{"compound": "[InCl₆]³⁻ trianion in the aqueous phase", "system": "octahedrally coordinated, singlet spin state", "method": "B3LYP-D4/C-PCM with no outer waters", "shortest bond length from In to Cl [Å]": 2.591, "longest bond length from In to Cl [Å]": 2.598}